formula	case	theory	remark	log10 of the uptake rate on Ru(0001) over that on dried SiO2 (150 °C)	log10 of the uptake rate on Ru(0001) over that on dried SiO2 (250 °C)
bare Ru(0001) versus dried amorphous SiO2, with strained, exposed Si and 1.4 free OH per nm²	initial uptake of tricarbonyl(trimethylenemethane)ruthenium after the inhibitor aniline (100 Pa; a layer with a one-molecule gap in each cell wherever it stays), precursor pressure at the surface 10 Pa	transition-state theory on optB88-vdW//r2SCAN+rVV10 (no better than guessing on published processes)	r2SCAN+rVV10 missed its lab check on sticking probabilities; first steps on ideal surfaces, not a film's selectivity; one patch of a glass that a learned potential made; the slab has a lower form; this approach missed its lab check on selectivity; uptake on Ru(0001) may be too high	8.2	8.4